monoclinic HfO2(001) on amorphous SiO2, Hf atom (bonded to 6 O at 2.05 to 2.25 Å; 2.2 Å from the defect's centre; 4.1 Å into the monoclinic HfO2 from the interface) at an O vacancy (charge +1; spin moment 1 μB; 5.9 Å into the monoclinic HfO2 from the interface) in a stack by PBEsol ΔSCF on HSE06 geometries (remark: atoms' shifts narrowly missed their lab check; one small model of the interface; includes a move of the unpaired electrons, which photoemission may not show; the frozen core made Hf's shifts 21% too large in test molecules) -> total minus initial-state Hf 4f binding-energy shift, both referenced to the average inside monoclinic HfO2 without the defect -0.29 eV